First-principles data

Al$_6$GaInSb$_8$ in #8; DFT (LDA); average electron effective mass: 0.08 m_0
GaIn$_5$Cu$_2$P$_4$S$_4$ in #121; DFT (r2SCAN); average electron effective mass: 0.08 m_0